Calculated properties

formula, space group, case, functional, remark, result
cubic boron phosphide, -, Er substituting for B, r²SCAN with HSE06 band edges, not converged with the cell's size; such peaks were too low in GaN, PL peak position for radiative electron capture by the +1 charge state 1.40 eV
zinc-blende ZnS, "F-43m, No. 216", point defect Ti_{Zn}, r²SCAN with HSE06 band edges, such peaks were too low in GaN; this method missed its lab check on levels, luminescence band maximum for radiative capture of a hole by the defect with charge 0 1.56 eV